DFT results

## La2Se3 (P21/m), Te substituting for Se (4-fold site), 1 in 24
HSE results
substitutional energy: 0.91 eV

## InAg₂Se₂S (Cc), Sn dopant on an In site, 1 out of 6
r2SCAN+D3(BJ) results
remark: doubtful: it includes the strain energy of another functional's geometry
substitutional energy: 0.10 eV

## W (Pm-3n), Na substituting for W (14-fold site), 1 in 32
optB86b-vdW results
remark: doubtful: it includes the strain energy of another functional's geometry
substitutional energy: 4.29 eV

## BaLi₂CsBr₅ (P4/mmm), La dopant on a Ba site, 1 out of 4
r²SCAN results
substitutional energy: 2.00 eV

## K2NiF4-type ZrBa₂O₄, Gd dopant on a Ba site, 1 out of 10
SevenNet-l3i5 (machine-learned potential) results
substitutional energy: -0.32 eV

## AgPd₅Si (P4/mmm), Mg dopant on an Ag site, 1 out of 4
MS1 results
remark: doubtful: it includes the strain energy of another functional's geometry
substitutional energy: -1.91 eV

## Y4Pd3Cu (Pmm2), La substituting for Y (next to 7 Pd), 1 in 16
PET-OMat-S (machine-learned potential) results
substitutional energy: 0.24 eV

## CuAl2-type NiTa₂, Fe dopant on a Ni site, 1 out of 8
GGA-PBEsol results
substitutional energy: 0.17 eV

## Sc2H2ClBr3 (P3m1), Se substituting for Br (site 3 of 3), 1 in 12
optB88-vdW results
remark: doubtful: it includes the strain energy of another functional's geometry
substitutional energy: 2.70 eV

## Ba₄O₃ (P4̄3m), Ca dopant on a Ba site, 1 out of 16
r²SCAN results
substitutional energy: -0.20 eV

## Ga₄BaO₇ (Pmn2₁), Pb dopant on a Ga site (site 2 of 2), 1 out of 16
HSE results
substitutional energy: 4.08 eV

## Sn₂Pt₃ (Cmcm), In dopant on a Sn site (7-fold site), 1 out of 12
HSE results
substitutional energy: 0.26 eV

## Co4N (Pm-3m), Cl substituting for N, 1 in 8
GGA-PBEsol results
remark: doubtful: a label or description may not fit the structure that was computed
substitutional energy: 2.33 eV

## InAgPdHf (F4̄3m), Cd dopant on an In site, 1 out of 8
vdW-DF results
remark: doubtful: it includes the strain energy of another functional's geometry
substitutional energy: -0.10 eV

## Sn₄CoSc (Fmmm), Zn dopant on a Co site, 1 out of 4
GGA-PBEsol results
remark: doubtful
substitutional energy: 1.06 eV

## SrCu2O2 (I41/amd), Sc substituting for Cu, 1 in 12
r²SCAN results
substitutional energy: -0.89 eV